Simulation summary

BaMnO$_6$SrZr (F$\bar{4}$3m, No. 216) by hybrid DFT (HSE06) (remark: not the ground state) → arithmetic mean of the Voigt and Reuss shear moduli 112.5 GPa, Young's modulus (Voigt–Reuss–Hill average) 279.1 GPa, maximum spin magnetic moment on a single atom 2.735 Bohr magnetons, alloy formation enthalpy from the Fm$\bar{3}$m parent compounds Sr$_2$ZrMnO$_6$ and Ba$_2$ZrMnO$_6$ 5.712 meV per atom, ν$_{VRH}$ 0.240, longitudinal sound speed in the polycrystalline material 7.330 km/s